Formula, Space group, Case, Method, ¹³C isotropic hyperfine parameter a_iso [MHz], Dipolar ¹³C hyperfine coupling constant T (A∥ = a_iso + 2T) [MHz], net unpaired spin inside the atomic Voronoi polyhedron [electrons], Local s-channel spin population (PAW-sphere projection) [electrons], Spin-up minus spin-down p occupation in the atom's PAW sphere [electrons]
4H-SiC, "P63mc, no. 186", "S on the Si site, 4H polytype, charge -1, spin 1/2, on the quasi-cubic site of Si, about Cs symmetry, nucleus: C with 3 Si at 1.86 to 1.88 Å and 1 S at 1.92 Å, with the most spin, mean of 2 alike", DFT-HSE06, 119, 17.3, 0.202, 0.019, 0.099